{"formula": "α-tellurium dioxide", "case": "Y-for-Te substitution", "xc": "HSE06", "remark": "not checked against measurements", "highest thermodynamically stable charge state [e]": 3, "q_min (lowest stable charge state) [e]": -1}
{"formula": "elementary step TiCl4* + SiI3* → TiCl3* + SiClI3* on Si/Ti-terminated Ti5Si3(0001)", "xc": "harmonic transition-state theory on rev-vdW-DF2", "remark": "this method missed its lab check on barriers; the program warned about an electronic state; an adsorbed state has a lower form, perhaps behind a barrier; a pose with a barely broken bond is lower; close to its periodic image, so may depend on the cell's size; a much lower path may exist; the path's real top is probably higher; only an estimate, as no saddle converged", "log10 of the backward rate constant in site⁻¹ s⁻¹ at 300 °C and unit coverages": 1.9}
{"formula": "β-Si3N4(0001) slab covered with 6.0 Cl/nm² and 6.0 NH/nm²", "case": "etch step (*N)2SiCl2 + HCl(g) → (*N)SiCl3 + *NH (HCl breaking the Si-N back bond; once the site has reacted with 1 HCl; the site also has a dative bond to *NH2), cell area 1.50 nm²", "xc": "r2SCAN+rVV10", "remark": "this method missed its lab check on barriers; a barrierless path may exist; a higher saddle may lie on the way; includes the relief of any strain from the step before; other bonds change too; the saddle covers only a later part of the step", "E_a from the start of the path [eV]": 4.16, "relative TS energy (separated reactants = 0) [eV]": 2.04}
{"formula": "gas-phase dissociative ionization e⁻ + Cr(CO)4(NCMe) → Cr(CO)4 + MeCN⁺ + 2 e⁻", "case": "NCMe: acetonitrile", "xc": "B2GP-PLYP-D3(BJ)//ωB97X-D3(BJ)", "remark": "not checked against measurements", "thermochemical reaction threshold ΔE(0 K) [eV]": 13.72}
{"formula": "the reaction Hf(CH3)2Cp2* + H* → Hf(CH3)Cp2* + CH4* on Si-terminated HfSi(210) (axes b < c < a)", "xc": "optB88-vdW//rev-vdW-DF2", "remark": "the same calculation in rev-vdW-DF2 missed its lab check; the saddle is only one stage's, and another may be higher; DFT didn't follow the whole path", "activation barrier from reactants adsorbed at infinite separation [eV]": 1.58}
{"formula": "(001)-oriented monoclinic HfO2 on amorphous SiO2", "case": "O vacancy (charge +2; 0.6 Å into the amorphous SiO2 from the interface; nearest its centre are Hf at 2.1 Å, O at 2.2 Å and O at 2.4 Å) in a stack", "xc": "PBEsol on HSE06 geometries", "remark": "atoms' shifts narrowly missed their lab check; one small model of the interface", "initial-state contribution to the defect-induced Si 2p binding-energy shift of an atom 3.8 Å from the defect's center [eV]": 0.56, "change in O 1s binding energy on introducing the defect (initial-state model, single atom, lower in value of 2 kinds of site 3.9 Å from the defect centre) [eV]": 0.46, "initial-state O 1s core-electron binding energy shift (ΔCEBE) induced by the defect on one atom lying 3.9 Å from its centre, the higher in value of 2 classes at that radius [eV]": 0.81, "initial-state contribution to the defect-induced Si 2p binding-energy shift of an atom 3.9 Å from the defect's center [eV]": 0.98, "initial-state contribution to the defect-induced O 1s binding-energy shift of an atom 4.0 Å from the defect's center [eV]": 0.78}
{"formula": "cubic scandium oxide", "case": "defect pair of a F-for-O substitution and a F-for-O substitution, energetically preferred configuration in each charge state", "xc": "HSE06", "remark": "not checked against measurements", "relaxation volume in charge state -1 with the Fermi level at the valence band maximum [Å3]": 7.7, "relaxation volume ΔV_rel of the -1 charge state, Fermi energy at the conduction band edge [Å3]": 6.4}
{"formula": "monoclinic hafnium oxide", "sg": "P2_1/c, no. 14", "case": "defect pair of a N interstitial and a Ta-for-Hf substitution, charge -3, spin 1/2, about C1 symmetry, nucleus: O with 1 Ta at 2.00 Å and 2 Hf at 2.03 Å, 2.0 Å from the atom with the most spin", "xc": "HSE06", "¹⁷O isotropic hyperfine coupling constant [MHz]": -0.36, "¹⁷O dipolar hyperfine coupling T (A∥ = a_iso + 2T) [MHz]": -3.70, "oxygen-17 quadrupole coupling constant (QCC) [MHz]": 2.11, "asymmetry parameter η": 0.72, "Voronoi atomic spin population ρ [electrons]": 0.035, "atomic p spin population ρ_p (PAW sphere) [electrons]": 0.007}
{"formula": "monoclinic gallium oxide", "case": "Mn-for-Ga substitution, charge -1, spin 5/2, on the Ga site with 6 O at a mean 2.00 Å, about Cs symmetry, nucleus: Mn with 6 O at 2.06 to 2.25 Å, part of the defect and with the most spin", "xc": "r2SCAN on HSE06 geometries", "remark": "not checked against measurements", "manganese-55 quadrupolar coupling constant [MHz]": 25.0}
{"formula": "amorphous InGaZnO4 (cooled at 3 K/ps)", "case": "In atom (neighbours O at 2.07, 2.11, 2.13, 2.20, 2.39 and 2.40 Å; nearest metal Zn at 2.84 Å; 5.5 Å from the defect) at an O vacancy with one H 2.8 Å away (charge 0; as H on metal; the missing O was bonded to 1 Ga and 3 Zn; the metals nearest to the vacant site are Zn at 1.9 Å, In at 2.2 Å, Zn at 2.6 Å, Zn at 2.7 Å and Zn at 3.1 Å)", "xc": "HSE06 on r2SCAN geometries", "remark": "not checked against measurements; a learned potential made the glass; it may ionize in a larger cell; this method's Ga and In couplings were 30 to 70% too small in two measured radicals; the isotropic part lacks core polarization; this form is never the stable one in HSE06", "¹¹⁵In Fermi contact hyperfine coupling [MHz]": 71.5, "weakest principal hyperfine coupling to the indium-115 nucleus [MHz]": 69.7, "A_mid(¹¹⁵In) (hyperfine principal value of intermediate magnitude) [MHz]": 69.8, "principal value of A(¹¹⁵In) with the largest magnitude [MHz]": 75.1}
{"formula": "cubic Al2Sc", "sg": "Fd-3m, no. 227", "case": "free-standing (100) slab, 1.07 nm thick,, 11 atomic layers, symmetric Al termination", "xc": "PBEsol on rescaled r2SCAN geometries", "remark": "this method missed its lab check on elements' work functions", "workfunction ϕ [eV]": 4.28}
{"formula": "interstitial O near the interface of amorphous HfO2 on amorphous InGaZnO4", "case": "0.7 Å into the amorphous InGaZnO4 from interface 1, bonded to 1 In + 1 O at charge +1, bonded to 1 Ga + 1 In + 1 Zn at charge -2", "xc": "TASK", "remark": "one site in one model; a metastable level in HSE06; includes a wider rearrangement of the stack; the defect moves or rebonds away from this site; not converged with the cell's size; its depth differs with its charge; the same calculation in HSE06 missed its lab check", "(-1/-2) charge transition level above the a-InGaZnO4 VBM [eV]": 1.31}
{"formula": "interstitial O near the interface of amorphous Al2O3 on amorphous In3GaZn2O8", "case": "2.4 Å into the amorphous In3GaZn2O8 from interface 1, bonded to 2 Ga + 1 O at charge +2, bonded to 2 Ga + 1 Zn at charge -2", "xc": "HISS", "remark": "one site in one model; the defect moves or rebonds away from this site; not converged with the cell's size; its depth differs with its charge; the same calculation in HSE06 missed its lab check", "(0/-2) charge transition level above the a-In3GaZn2O8 VBM [eV]": 2.12}
{"formula": "regular As-As bond near the Al2O3/As-terminated In0.5Ga0.5As(001) interface", "case": "1.2 Å into the In0.5Ga0.5As from interface 1, the upper As-terminated (001) face of In0.5Ga0.5As against Al2O3, total charge 0, reaction: among the atoms of As-As + NH3, a step that breaks As-Al, O-Al and N-H and forms As-H", "xc": "HSE06", "remark": "one path at one site in one model; a more direct path may be much lower; the reactants have a lower arrangement; not checked against measurements", "ΔE‡ (forward) [eV]": 1.23}
{"formula": "amorphous indium-zinc oxide (1:5 In:Zn)", "case": "Zn atom (bonded to 4 O at 1.92 to 2.04 Å), quenched sample no. 4, free of defects", "xc": "r2SCAN with semicore states", "remark": "such values missed their lab check; a learned potential made the glass", "⁶⁷Zn quadrupole coupling constant (C_Q) [MHz]": 23.1}
{"formula": "c-indium oxide", "case": "defect pair of a Si-for-In substitution and a Si-for-In substitution, charge +2, C1 symmetry, local vibrational mode: the 2nd highest of 8 found about its light atoms, mainly a stretch of O-Si", "xc": "r2SCAN", "remark": "its lab check passed, but had no case like this; further local modes may be missing", "harmonic frequency ω [cm⁻¹]": 805, "harmonic frequency with ³⁰Si replacing ²⁸Si at both Si sites of the defect [cm⁻¹]": 797, "harmonic vibrational frequency with ¹⁸O substituted for ¹⁶O at an O site 1.67 Å from the defect Si atom [cm⁻¹]": 790}